First-principles data

transition-state theory on HSE06-D3(BJ)//r2SCAN+rVV10 run on amorphous Ta2O5 with 4.7 OH per nm², reaction Ru(tmm)(CO)3 → Ru(tmm)(CO)2* + CO (Ru(tmm)(CO)3 = tricarbonyl(trimethylenemethane)ruthenium) at a full inhibitor layer of ethanol (bound by EtOH + OH* → C2H5O* + H2O; 4.7 per nm²), less one molecule per cell,, 1.27 nm² cell, gas at 10 Pa (remark: not checked against measurements; a higher saddle may lie on the way; from a constrained structure, not a true saddle; one patch of a glass that a learned potential made; the constraint may raise the top; the slab has a lower form; with estimated vibrations) finished: log10 of the rate constant of the reaction from the adsorbed state in s⁻¹ (250 °C) = -22.0
transition-state theory on HSE06-D3(BJ)//r2SCAN+rVV10 run on hydroxylated m-ZrO2(-111), bridging OH coverage 4.5 nm⁻², reaction [C4H8O]H* + Ru(EtCp)2 → [C4H8O]Ru(EtCp)* + EtCpH (Ru(EtCp)2 = bis(ethylcyclopentadienyl)ruthenium) at a full inhibitor layer of butanal (bound by butanal + H* → C4H9O*; 3.0 per nm²), less one molecule per cell,, 10 Pa gas pressure, 1.33 nm² cell (remark: not checked against measurements; an unconfirmed saddle; with estimated vibrations) finished: log10 of the rate constant of the reaction from the adsorbed state in s⁻¹ (250 °C) = -17.0
transition-state theory on optB88-vdW//r2SCAN+rVV10 run on OH-terminated amorphous Al2O3 (7.2 OH nm⁻²), reaction O-H* + MoCl5 → O-MoCl4* + HCl at a full inhibitor layer of CF3C2H4SH (bound by CF3C2H4SH + OH* → C3H4SF3* + H2O; 2.7 per nm²), 10 Pa gas pressure, 1.11 nm² cell (remark: not checked against measurements; an unconfirmed saddle; one patch of a glass that a learned potential made; other bonds change too; the slab has a lower form; with estimated vibrations) finished: log10 of the rate constant of the reaction from the adsorbed state in s⁻¹ (400 °C) = -1.3
transition-state theory on HSE06-D3(BJ)//r2SCAN+rVV10 run on dehydrated surface of amorphous SiO2 bearing strained, exposed Si centers and 1.4 free OH groups per square nanometer, reaction GeCl4 → GeCl3* + Cl*, 10 Pa gas pressure, 1.45 nm² cell (remark: r2SCAN+rVV10 missed its lab check on sticking probabilities; one patch of a glass that a learned potential made; the slab has a lower form; with estimated vibrations) finished: log10 of the rate constant of the reaction from the adsorbed state in s⁻¹ (250 °C) = 5.8
transition-state theory on rev-vdW-DF2//r2SCAN+rVV10 run on bare Ru(0001), reaction Ru(dmbd)(CO)3 → Ru(dmbd)(CO)2* + CO* (Ru(dmbd)(CO)3 = tricarbonyl(2,3-dimethylbutadiene)ruthenium) at a full inhibitor layer of acetylacetone (enol) (bound by Hacac → C5H7O2* + ½ H2; 2.5 per nm²), 1.57 nm² cell, gas at 10 Pa (remark: not checked against measurements; from a constrained structure, not a true saddle; the inhibitors move aside, over an unknown barrier; the top may be a constrained point on the way into the layer; with estimated vibrations) finished: log10 of the rate constant of the reaction from the adsorbed state in s⁻¹ (250 °C) = -5.8
transition-state theory on optB88-vdW//r2SCAN+rVV10 run on clean (111) facet of Cu, reaction Hf(MeCp)2Me(OMe) → Hf(MeCp)2(OMe)* + Me* (Hf(MeCp)2Me(OMe) = methoxo(methyl)bis(methylcyclopentadienyl)hafnium) at a full inhibitor layer of aniline (bound by aniline → C6H6N* + ½ H2; 5.4 per nm²), less one molecule per cell,, 10 Pa gas pressure, 1.48 nm² cell (remark: not checked against measurements; a lower path may exist; a surface atom is drawn up, over an unknown barrier; from a constrained structure, not a true saddle; with estimated vibrations) finished: log10 of the rate constant of the reaction from the adsorbed state in s⁻¹ (250 °C) = -9.5
transition-state theory on rev-vdW-DF2//r2SCAN+rVV10 run on OH-terminated amorphous HfO2 (6.7 OH nm⁻²), reaction [C2H5O]* + MoCl5 → Cl* + [C2H5O]MoCl4 at a full inhibitor layer of ethanol (bound by EtOH + OH* → C2H5O* + H2O; 5.9 per nm²), less one molecule per cell,, 10 Pa gas pressure, 1.19 nm² cell (remark: not checked against measurements; a structure isn't fully relaxed; from a constrained structure, not a true saddle; its electronic state is in doubt; one patch of a glass that a learned potential made; the top may be a constrained point on the way into the layer; with estimated vibrations) finished: log10 of the rate constant of the reaction from the adsorbed state in s⁻¹ (400 °C) = 6.3
transition-state theory on ωB97M-V//r2SCAN+rVV10 run on H-terminated Si0.5Ge0.5(100)-(2×1) (one H per dimer atom), reaction Si-H* + SiH2Cl2 → Si-Cl* + SiH3Cl, 10 Pa gas pressure, 1.22 nm² cell (remark: r2SCAN+rVV10 missed its lab check on sticking probabilities; one random arrangement of the alloy; with estimated vibrations) finished: log10 of the rate constant of the reaction from the adsorbed state in s⁻¹ (250 °C) = -3.0
transition-state theory on rev-vdW-DF2//r2SCAN+rVV10 run on clean (110) facet of Mo, reaction MoO2(acac)2 → MoO2(acac)2* (between the inhibitors; MoO2(acac)2 = bis(acetylacetonato)dioxomolybdenum) at a full inhibitor layer of bis(dimethylamino)dimethylsilane (bound by SiMe2(NMe2)2 → SiC6H17N2* + ½ H2; 2.0 per nm²), 10 Pa gas pressure, 1.54 nm² cell (remark: not checked against measurements; from a constrained structure, not a true saddle; the adsorbed precursor is ionized, so this holds only at about one per cell; the inhibitors move aside, over an unknown barrier; the top may be a constrained point on the way into the layer; with estimated vibrations) finished: log10 of the rate constant of the reaction from the adsorbed state in s⁻¹ (250 °C) = -1.7
transition-state theory on optB88-vdW//r2SCAN+rVV10 run on amorphous Si3N4 with 4.3 NH2 and 4.3 NH per nm², reaction Mo(CO)6 → MoC6O6(NH2)* (in which the surface's Si-N bond parts, with what it took from the surface in brackets) at a full inhibitor layer of butanoic acid (bound by nPrCOOH + NH2* → C4H7O2* + NH3; 4.3 per nm²), less one molecule per cell,, 1.16 nm² cell, gas at 10 Pa (remark: not checked against measurements; its edge-sharing tetrahedra may be unusually reactive; one patch of a glass that a learned potential made; the slab has a lower form; with estimated vibrations) finished: log10 of the rate constant of the reaction from the adsorbed state in s⁻¹ (250 °C) = -5.6
transition-state theory on rev-vdW-DF2//r2SCAN+rVV10 run on clean (110) facet of W, reaction [S]* + HfCp(NMe2)3 → NMe2* + [S]Hf(C5H5)(NMe2)2* (HfCp(NMe2)3 = (cyclopentadienyl)tris(dimethylamido)hafnium) at a full inhibitor layer of benzenethiol (bound by PhSH → C6H5* + S* + ½ H2; 2.0 per nm²), 10 Pa gas pressure, 1.48 nm² cell (remark: not checked against measurements; from a constrained structure, not a true saddle; with estimated vibrations) finished: log10 of the rate constant of the reaction from the adsorbed state in s⁻¹ (250 °C) = -10.9
transition-state theory on HSE06-D3(BJ)//r2SCAN+rVV10 run on amorphous WO3 with an OH density of 4.1 nm⁻², as a model of native W oxide, reaction O-[C3H9Si]* + MoO2Cl2 → O-MoOCl2(O[C3H9Si])* at a full inhibitor layer of (dimethylamino)trimethylsilane (bound by SiMe3(NMe2) + H* → SiC3H9* + C2H7N; 2.7 per nm²), less one molecule per cell,, 10 Pa gas pressure, 1.46 nm² cell (remark: not checked against measurements; one patch of a glass that a learned potential made; with estimated vibrations) finished: log10 of the rate constant of the reaction from the adsorbed state in s⁻¹ (400 °C) = -0.7
transition-state theory on rev-vdW-DF2//r2SCAN+rVV10 run on clean TiN(100) surface, reaction Mo(MeCp)(CO)2(NO) → Mo(MeCp)(CO)(NO)* + CO* (Mo(MeCp)(CO)2(NO) = dicarbonyl(methylcyclopentadienyl)(nitrosyl)molybdenum), 10 Pa gas pressure, 1.16 nm² cell (remark: this method missed its lab check on sticking probabilities; with estimated vibrations) finished: log10 of the rate constant of the reaction from the adsorbed state in s⁻¹ (250 °C) = 3.7
transition-state theory on HSE06-D3(BJ)//r2SCAN+rVV10 run on OH-terminated amorphous TiO2 (4.1 OH nm⁻²), reaction [C5H7O2]* + HfCl4 → Cl* + [C5H7O2]HfCl3* at a full inhibitor layer of acetylacetone (enol) (bound by Hacac + OH* → C5H7O2* + H2O; 2.0 per nm²), 10 Pa gas pressure, 1.46 nm² cell (remark: not checked against measurements; a higher saddle may lie on the way; one patch of a glass that a learned potential made; with estimated vibrations) finished: log10 of the rate constant of the reaction from the adsorbed state in s⁻¹ (250 °C) = 0.3
transition-state theory on HSE06-D3(BJ)//r2SCAN+rVV10 run on 4H-SiC(0001) surface with one OH group bonded to each topmost Si, reaction O-H* + MoOCl4 → O-MoCl4(OH)*, 10 Pa gas pressure, 0.98 nm² cell (remark: r2SCAN+rVV10 missed its lab check on sticking probabilities; a lower path may exist; an electron probably moves on adsorption; its electronic state is in doubt; on the hexagonally stacked one of this polytype's two terraces; with estimated vibrations) finished: log10 of the rate constant of the reaction from the adsorbed state in s⁻¹ (250 °C) = -0.9
transition-state theory on rev-vdW-DF2//r2SCAN+rVV10 run on bare C54-TiSi2(001) slab, reaction Ru(tmm)(CO)3 → Ru(tmm)(CO)2* + CO* (Ru(tmm)(CO)3 = tricarbonyl(trimethylenemethane)ruthenium) at a full inhibitor layer of butanethiol (bound by BuSH → C4H9S* + H*; 5.1 per nm²), 10 Pa gas pressure, 1.57 nm² cell (remark: not checked against measurements; a surface atom is drawn up, over an unknown barrier; from a constrained structure, not a true saddle; other bonds change too; the slab has a lower form; with estimated vibrations) finished: log10 of the rate constant of the reaction from the adsorbed state in s⁻¹ (250 °C) = -26.3